Simulation summary

With DFT (PBE), we obtain for Al5 As5 In2 Sb2 [R3m] ((0001) biaxial strain, ε = +2%) an elastic strain energy of 7.778 meV per atom and an average of the two in-plane principal stresses (tension taken as positive) of 2.243 GPa.

With PET-OMat-S (machine-learned potential), we obtain for hedenbergite (CaFeSi$_{2}$O$_{6}$) ((100) biaxial strain, ε = -2%) an elastic strain energy of 4.583 meV per atom and an average of the two in-plane principal stresses (tension taken as positive) of -3.260 GPa.

Calculations on half-Heusler TiCoSb [F-43m] (-3% biaxial strain in the (111) plane) with revPBE yield an elastic strain energy of 24.46 meV per atom.

With PET-OMat-S (machine-learned potential), we obtain for FeCo6 [R-3m] (-0.75% biaxial strain in the (0001) plane) an elastic strain energy of 1.543 meV per atom and an average of the two in-plane principal stresses (tension taken as positive) of -3.029 GPa.